DFT results

PBEsol predicts that PbSnNb6 (Pm-3) has a calculated band-gap energy of 0.00 eV.
MACE-MPA-0 (machine-learned potential) predicts that the clinopyroxene magnesium metagermanate(001) surface (slab thickness = 10.3 Å) has a surface energy γ of 1.16 J m-2.
MACE-MPA-0 (machine-learned potential) gives the hafnium(IV) silicate(110) surface (F-43m) (slab thickness = 11.7 Å) a surface energy γ of 1.43 J m-2.
PET-OMAD-S (machine-learned potential) predicts that SnCuAg2 (P2_1/m) (remark: without LO-TO splitting) has a maximum zone-center phonon frequency (no LO-TO splitting) of 182 cm^-1.